First-principles data

PBEsol gives P replacing Se in Tl₃VSe₄ [No. 217] (1 out of 16) a length of lattice vector a of 7.621 Å, a mean nearest-neighbor distance dNN of the dopant site of 2.250 Å and a ΔV_atom/V_atom of -1.468 %.
HSE03 predicts that Zn substituting for Sc in a sheet of BiScSTe2 (25% Zn) (remark: doubtful) has a net spin magnetic moment per cell of 0.000 μB and a maximum local spin moment of 0.000 μB.